Computed values

HSE predicts that S at the O position adjacent to Nb at the Hf position in baddeleyite-type hafnia (charge 0, spin 1/2, on the O site with 3 Hf at a mean 2.08 Å, about C1 symmetry, nucleus: Hf with 7 O at 2.04 to 2.25 Å, 3.35 Å from the atom with the most spin) has a net spin on the atom (in its Voronoi cell) of 0.005 electrons and a net d spin on the atom (in its PAW sphere) of 0.004 electrons.